Calculated properties

| Compound | System | Functional | Theoretical HOMO-LUMO gap [eV] |
|---|---|---|---|
| GeSSe | sheet | r2SCAN+D3(BJ)-ATM | 0.182 |